Simulation summary

Compound  Symmetry  Case  Theory  dNN(Pd–N) at q = -1 [angstrom]  Magnitude of the Pd displacement from its lattice site for defect charge -1 [angstrom]  dNN(Pd–N) at q = -2 [angstrom]  Magnitude of the Pd displacement from its lattice site for defect charge -2 [angstrom]  dNN(Pd–N) at q = -3 [angstrom]  Magnitude of the Pd displacement from its lattice site for defect charge -3 [angstrom]
ordered In₀.₁₂₅Al₀.₈₇₅N  Cm  Pd substitutional on Al (Pd_Al), an ordered alloy, on the 2a site with 4 N neighbours at a mean 1.91 Å  DD-RSH-CAM  2.16  0.02  2.19  0.09  2.24  0.46